Simulation summary

compound & symmetry & case & theory & remark & isotropic component of the germanium-73 hyperfine tensor [MHz] & ⁷³Ge axial hyperfine parameter b (defined by A∥ = a + 2b) [MHz] \\
\hline
zinc-blende Si$_{0.5}$Ge$_{0.5}$ & F-43m & complex of a C-on-Si substitution and a missing Si atom, an ordered alloy, charge -1, spin 1/2, about Cs symmetry, nucleus: Ge with 1 C at 2.09 Å and 2 Si at 2.50 to 2.51 Å, 3.53 Å from the atom with the most spin & DD-PBE0 on HSE06 geometries & the ground state is unsure; may be spin-contaminated; rough, as it's sensitive to the k-mesh; the isotropic part lacks core polarization & 45.8 & 3.62 \\
diamond-cubic Ge & Fd-3m & vacancy of Ge, at the measured lattice, charge -3, spin 1/2, about C1 symmetry, nucleus: Ge with 4 Ge at 2.46 to 2.52 Å, 5.63 Å from the atom with the most spin & DD-PBE0 on HSE06 geometries & probably depends on the cell's size; sensitive to the k-mesh; the isotropic part lacks core polarization & -5.90 & -0.93 \\